SrOs4As12 (Im-3): calculated and measured properties

Band gap
- calculated, r²SCAN: 0.00 eV
- lab: 0 eV (filled skutterudite, a metal, no gap)